First-principles data

monoclinic SnPdSr₄ (No. 15)
functional: r²SCAN
Pd 4d electron count per atom (filled states): 9.7
EF-referenced center of mass of the occupied Pd 4d partial DOS: -2.80 eV
Sn 5s electron count per atom (filled states): 1.8
EF-referenced center of mass of the occupied Sn 5s partial DOS: -6.96 eV
Sn 5p electron count per atom (filled states): 4.3
EF-referenced center of mass of the occupied Sn 5p partial DOS: -1.43 eV

orthorhombic RhMn₃Ti₄ (No. 47)
functional: r²SCAN
Ti 3d electron count per atom (filled states): 2.9
EF-referenced center of mass of the occupied Ti 3d partial DOS: -1.92 eV
Mn 3d electron count per atom (filled states): 6.0
EF-referenced center of mass of the occupied Mn 3d partial DOS: -1.68 eV
Rh 4d electron count per atom (filled states): 8.3
EF-referenced center of mass of the occupied Rh 4d partial DOS: -3.58 eV

HgThV2O8 (I-4m2)
functional: r²SCAN
V 3d electron count per atom (filled states): 2.9
DOS-weighted average of E − E_VBM over occupied V 3d states: -2.79 eV
O 2p electron count per atom (filled states): 4.8
DOS-weighted average of E − E_VBM over occupied O 2p states: -1.80 eV

orthorhombic Y₃ONTe₂ (No. 62)
functional: r²SCAN
Y 4d electron count per atom (filled states): 1.6
DOS-weighted average of E − E_VBM over occupied Y 4d states: -2.83 eV
O 2p electron count per atom (filled states): 4.9
DOS-weighted average of E − E_VBM over occupied O 2p states: -3.93 eV
N 2p electron count per atom (filled states): 4.1
DOS-weighted average of E − E_VBM over occupied N 2p states: -1.94 eV

tetragonal Pt₉Rh₂Fe (No. 123)
functional: r²SCAN
Fe 3d electron count per atom (filled states): 6.4
EF-referenced center of mass of the occupied Fe 3d partial DOS: -4.17 eV
Rh 4d electron count per atom (filled states): 8.2
EF-referenced center of mass of the occupied Rh 4d partial DOS: -2.58 eV
Pt 5d electron count per atom (filled states): 8.9
EF-referenced center of mass of the occupied Pt 5d partial DOS: -3.66 eV

monoclinic Pb₂Cl₃F (No. 12)
functional: r2SCAN+rVV10
F 2p electron count per atom (filled states): 5.6
DOS-weighted average of E − E_VBM over occupied F 2p states: -3.12 eV

triclinic MnSeO₄·5H₂O (No. 2)
functional: r2SCAN+U+rVV10
O 2p electron count per atom (filled states): 5.0
DOS-weighted average of E − E_VBM over occupied O 2p states: -4.59 eV

monoclinic SnPdP (No. 14)
functional: r²SCAN
P 3p electron count per atom (filled states): 3.6
EF-referenced center of mass of the occupied P 3p partial DOS: -3.55 eV

Ba2CuZnSn2 (P-6m2)
functional: r²SCAN
Sn 5s electron count per atom (filled states): 1.7
EF-referenced center of mass of the occupied Sn 5s partial DOS: -6.86 eV
Sn 5p electron count per atom (filled states): 4.0
EF-referenced center of mass of the occupied Sn 5p partial DOS: -1.41 eV

PtAuF6 (P-1)
functional: r²SCAN
Pt 5d electron count per atom (filled states): 7.4
DOS-weighted average of E − E_VBM over occupied Pt 5d states: -3.62 eV
Au 5d electron count per atom (filled states): 9.2
DOS-weighted average of E − E_VBM over occupied Au 5d states: -2.18 eV
F 2p electron count per atom (filled states): 5.5
DOS-weighted average of E − E_VBM over occupied F 2p states: -4.13 eV

orthorhombic barium triselenide (BaSe₃) (No. 18)
functional: r2SCAN+rVV10
Ba 5p electron count per atom (filled states): 6.0
DOS-weighted average of E − E_VBM over occupied Ba 5p states: -12.89 eV
Se 4p electron count per atom (filled states): 4.5
DOS-weighted average of E − E_VBM over occupied Se 4p states: -2.63 eV

Cr6O11 (P-1)
functional: r2SCAN+U
Cr 3d electron count per atom (filled states): 4.0
EF-referenced center of mass of the occupied Cr 3d partial DOS: -3.34 eV
O 2p electron count per atom (filled states): 4.9
EF-referenced center of mass of the occupied O 2p partial DOS: -4.12 eV

monoclinic Cu₂Ca₆Si₇ (No. 12)
functional: r²SCAN
Cu 3d electron count per atom (filled states): 9.7
EF-referenced center of mass of the occupied Cu 3d partial DOS: -3.53 eV
Si 3p electron count per atom (filled states): 3.5
EF-referenced center of mass of the occupied Si 3p partial DOS: -2.40 eV

CaCu5-type Co₅Th
functional: r²SCAN
Th 6d electron count per atom (filled states): 3.2
EF-referenced center of mass of the occupied Th 6d partial DOS: -3.14 eV
Th 5f electron count per atom (filled states): 0.7
EF-referenced center of mass of the occupied Th 5f partial DOS: -2.03 eV
Co 3d electron count per atom (filled states): 7.8
EF-referenced center of mass of the occupied Co 3d partial DOS: -2.61 eV

elpasolite GaKRb₂F₆ (No. 225)
functional: r²SCAN
Ga 4p electron count per atom (filled states): 0.6
DOS-weighted average of E − E_VBM over occupied Ga 4p states: -2.32 eV
F 2p electron count per atom (filled states): 5.7
DOS-weighted average of E − E_VBM over occupied F 2p states: -0.90 eV

orthorhombic Pt₄La₃Si₄ (No. 71)
functional: r²SCAN
La 5d electron count per atom (filled states): 2.1
EF-referenced center of mass of the occupied La 5d partial DOS: -2.74 eV
La 4f electron count per atom (filled states): 0.2
EF-referenced center of mass of the occupied La 4f partial DOS: -2.12 eV
Pt 5d electron count per atom (filled states): 8.9
EF-referenced center of mass of the occupied Pt 5d partial DOS: -3.92 eV

tetragonal RhRuTaGe (No. 119)
functional: r²SCAN
Ge 4s electron count per atom (filled states): 1.3
EF-referenced center of mass of the occupied Ge 4s partial DOS: -10.34 eV
Ge 4p electron count per atom (filled states): 2.9
EF-referenced center of mass of the occupied Ge 4p partial DOS: -4.85 eV

orthorhombic NiTbGe₂ (No. 63)
functional: r²SCAN
Ge 4p electron count per atom (filled states): 2.9
EF-referenced center of mass of the occupied Ge 4p partial DOS: -3.66 eV

tetragonal Ga₂Pd₅Zr (No. 139)
functional: r²SCAN
Zr 4d electron count per atom (filled states): 2.7
EF-referenced center of mass of the occupied Zr 4d partial DOS: -3.39 eV
Pd 4d electron count per atom (filled states): 9.3
EF-referenced center of mass of the occupied Pd 4d partial DOS: -3.76 eV
Ga 4s electron count per atom (filled states): 1.0
EF-referenced center of mass of the occupied Ga 4s partial DOS: -7.70 eV

triclinic PtI₄O₁₂ (No. 2)
functional: r2SCAN+rVV10
Pt 5d electron count per atom (filled states): 7.5
DOS-weighted average of E − E_VBM over occupied Pt 5d states: -3.49 eV
I 5p electron count per atom (filled states): 2.2
DOS-weighted average of E − E_VBM over occupied I 5p states: -5.39 eV
O 2p electron count per atom (filled states): 4.8
DOS-weighted average of E − E_VBM over occupied O 2p states: -2.88 eV

Sc5Sn2Bi (I4/mcm)
functional: r²SCAN
Bi 6s electron count per atom (filled states): 1.7
EF-referenced center of mass of the occupied Bi 6s partial DOS: -11.60 eV
Bi 6p electron count per atom (filled states): 4.0
EF-referenced center of mass of the occupied Bi 6p partial DOS: -3.22 eV

orthorhombic TlRb₂GeBr₅ (No. 36)
functional: r2SCAN+rVV10
Rb 4p electron count per atom (filled states): 6.0
DOS-weighted average of E − E_VBM over occupied Rb 4p states: -10.48 eV
Tl 6s electron count per atom (filled states): 1.9
DOS-weighted average of E − E_VBM over occupied Tl 6s states: -4.34 eV
Tl 6p electron count per atom (filled states): 0.8
Ge 4s electron count per atom (filled states): 1.9

tetragonal AlZr₅ (No. 123)
functional: r²SCAN
Zr 4d electron count per atom (filled states): 3.1
EF-referenced center of mass of the occupied Zr 4d partial DOS: -1.47 eV
Al 3p electron count per atom (filled states): 2.3
EF-referenced center of mass of the occupied Al 3p partial DOS: -2.62 eV

SrGeOSe2 (P212121)
functional: r²SCAN
Ge 4s electron count per atom (filled states): 0.9
DOS-weighted average of E − E_VBM over occupied Ge 4s states: -8.66 eV
Ge 4p electron count per atom (filled states): 1.6
DOS-weighted average of E − E_VBM over occupied Ge 4p states: -5.04 eV
O 2p electron count per atom (filled states): 5.0
DOS-weighted average of E − E_VBM over occupied O 2p states: -3.98 eV

triclinic SnLi₂P₂O₇ (No. 2)
functional: r²SCAN
O 2p electron count per atom (filled states): 5.1
DOS-weighted average of E − E_VBM over occupied O 2p states: -3.62 eV

ScCuAuZn (F-43m)
functional: r²SCAN
Sc 3d electron count per atom (filled states): 2.1
EF-referenced center of mass of the occupied Sc 3d partial DOS: -2.40 eV
Cu 3d electron count per atom (filled states): 9.8
EF-referenced center of mass of the occupied Cu 3d partial DOS: -3.07 eV
Au 5d electron count per atom (filled states): 9.6
EF-referenced center of mass of the occupied Au 5d partial DOS: -5.34 eV

triclinic C₂₄H₃₀N₆O₆S₂ (No. 2)
functional: r2SCAN+rVV10
C 2p electron count per atom (filled states): 2.8
DOS-weighted average of E − E_VBM over occupied C 2p states: -5.03 eV
H 1s electron count per atom (filled states): 0.6
DOS-weighted average of E − E_VBM over occupied H 1s states: -6.68 eV
O 2p electron count per atom (filled states): 4.9
DOS-weighted average of E − E_VBM over occupied O 2p states: -3.93 eV

monoclinic Zn₄Rh₂La₃ (No. 12)
functional: r²SCAN
Zn 3d electron count per atom (filled states): 9.9
EF-referenced center of mass of the occupied Zn 3d partial DOS: -7.41 eV

monoclinic Sc₆SiAs₂Te₃ (No. 12)
functional: r²SCAN
As 4p electron count per atom (filled states): 4.1
EF-referenced center of mass of the occupied As 4p partial DOS: -3.36 eV
Te 5s electron count per atom (filled states): 1.7
EF-referenced center of mass of the occupied Te 5s partial DOS: -12.30 eV
Te 5p electron count per atom (filled states): 4.7
EF-referenced center of mass of the occupied Te 5p partial DOS: -3.92 eV

orthorhombic GaSr₂AsTe₅ (No. 36)
functional: r2SCAN+rVV10
Ga 4s electron count per atom (filled states): 1.2
DOS-weighted average of E − E_VBM over occupied Ga 4s states: -6.94 eV
Ga 4p electron count per atom (filled states): 1.9
DOS-weighted average of E − E_VBM over occupied Ga 4p states: -4.83 eV
As 4s electron count per atom (filled states): 1.9
DOS-weighted average of E − E_VBM over occupied As 4s states: -10.38 eV

kotoite (magnesium orthoborate)
functional: r²SCAN
B 2p electron count per atom (filled states): 1.0
DOS-weighted average of E − E_VBM over occupied B 2p states: -4.45 eV
O 2p electron count per atom (filled states): 5.2
DOS-weighted average of E − E_VBM over occupied O 2p states: -2.55 eV

monoclinic AuSrTeO₆ (No. 5)
functional: r²SCAN
Au 5d electron count per atom (filled states): 8.5
DOS-weighted average of E − E_VBM over occupied Au 5d states: -4.93 eV
Te 5s electron count per atom (filled states): 0.7
DOS-weighted average of E − E_VBM over occupied Te 5s states: -10.07 eV
Te 5p electron count per atom (filled states): 1.2
DOS-weighted average of E − E_VBM over occupied Te 5p states: -5.92 eV